{"formula": "alpha-Al2O3", "case": "lithium substituting for aluminum (Li(Al))", "xc": "DD-RSH-CAM", "nearest-neighbor Li-O distance (charge state -1) [angstrom]": 1.83, "Li displacement from the ideal lattice site, charge state -1 [angstrom]": 0.29, "nearest-neighbor Li-O distance (charge state -2) [angstrom]": 1.92, "Li displacement from the ideal lattice site, charge state -2 [angstrom]": 0.15}
{"formula": "MgAl2O4 spinel", "sg": "Fd-3m", "case": "Li on Mg's site", "xc": "DD-RSH-CAM", "nearest-neighbor Li-O distance (charge state +1) [angstrom]": 1.82, "Li displacement from the ideal lattice site, charge state +1 [angstrom]": 0.37, "nearest-neighbor Li-O distance (charge state 0) [angstrom]": 1.88, "Li displacement from the ideal lattice site, charge state 0 [angstrom]": 0.34, "nearest-neighbor Li-O distance (charge state -1) [angstrom]": 1.97, "Li displacement from the ideal lattice site, charge state -1 [angstrom]": 0.00}
{"formula": "alpha-quartz SiO2", "case": "lithium substituting for silicon (Li(Si))", "xc": "DD-RSH-CAM", "remark": "this charge state isn't settled", "nearest-neighbor Li-O distance (charge state -1) [angstrom]": 1.71, "Li displacement from the ideal lattice site, charge state -1 [angstrom]": 0.71, "nearest-neighbor Li-O distance (charge state -2) [angstrom]": 1.79, "Li displacement from the ideal lattice site, charge state -2 [angstrom]": 0.39, "nearest-neighbor Li-O distance (charge state -3) [angstrom]": 1.85, "Li displacement from the ideal lattice site, charge state -3 [angstrom]": 0.22}
{"formula": "orthorhombic ZrO2", "sg": "Pca21, no. 29", "case": "lithium substituting for zirconium (Li(Zr))", "xc": "DD-RSH-CAM", "nearest-neighbor Li-O distance (charge state -3) [angstrom]": 2.03, "Li displacement from the ideal lattice site, charge state -3 [angstrom]": 0.34}
{"formula": "β-Ga2O3", "sg": "C2/m", "case": "interstitial Li", "xc": "DD-RSH-CAM", "nearest-neighbor Li-O distance (charge state +1) [angstrom]": 1.73}
{"formula": "bixbyite Sc2O3", "case": "lithium interstitial (Li(i))", "xc": "DFT-HSE06", "remark": "this charge state isn't settled", "nearest-neighbor Li-O distance (charge state -1) [angstrom]": 2.01, "nearest-neighbor Li-O distance (charge state -2) [angstrom]": 1.93, "nearest-neighbor Li-O distance (charge state -3) [angstrom]": 1.90}
{"formula": "cubic Y2O3", "case": "lithium substituting for yttrium (Li(Y)), Wyckoff 8a site, 6-fold coordinated by O, mean neighbour distance 2.28 Å", "xc": "DD-RSH-CAM", "remark": "this charge state isn't settled", "nearest-neighbor Li-O distance (charge state +3) [angstrom]": 1.94, "Li displacement from the ideal lattice site, charge state +3 [angstrom]": 0.84, "nearest-neighbor Li-O distance (charge state +2) [angstrom]": 1.98, "Li displacement from the ideal lattice site, charge state +2 [angstrom]": 0.78, "nearest-neighbor Li-O distance (charge state +1) [angstrom]": 1.93, "Li displacement from the ideal lattice site, charge state +1 [angstrom]": 0.72}
{"formula": "ferroelectric orthorhombic HfO2", "case": "lithium interstitial (Li(i))", "xc": "DD-RSH-CAM", "nearest-neighbor Li-O distance (charge state +1) [angstrom]": 1.76}
{"formula": "bixbyite In2O3", "sg": "Ia-3, no. 206", "case": "lithium substituting for indium (Li(In)), 24d site, 6-fold O coordination, mean distance 2.19 Å", "xc": "DFT-r2SCAN", "nearest-neighbor Li-O distance (charge state 0) [angstrom]": 2.06, "Li displacement from the ideal lattice site, charge state 0 [angstrom]": 0.18, "nearest-neighbor Li-O distance (charge state -1) [angstrom]": 1.97, "Li displacement from the ideal lattice site, charge state -1 [angstrom]": 0.20, "nearest-neighbor Li-O distance (charge state -2) [angstrom]": 2.08, "Li displacement from the ideal lattice site, charge state -2 [angstrom]": 0.05}
{"formula": "MgO", "sg": "Fm-3m", "case": "Li on Mg's site", "xc": "DFT-r2SCAN", "nearest-neighbor Li-O distance (charge state 0) [angstrom]": 1.95, "Li displacement from the ideal lattice site, charge state 0 [angstrom]": 0.20}
{"formula": "triclinic ordered Hf0.5Zr0.5O2", "sg": "P-1, no. 2", "case": "lithium interstitial (Li(i)), alloy with an ordered atomic arrangement", "xc": "DFT-r2SCAN", "nearest-neighbor Li-O distance (charge state 0) [angstrom]": 1.83}